DFT results

Within rev-vdW-DF2, CH2CHOH adsorbed on Ir(111) is found to have a d(C_ads–Ir_surf), shortest of 2.12 Å, a d(O_ads–Ir_surf), shortest of 2.26 Å, a d_C–H of the adsorbed species of 1.10 Å, a C–C bond length in the adsorbate of 1.49 Å, a d_C–O of the adsorbed species of 1.47 Å and a d_O–H of the adsorbed species of 0.99 Å.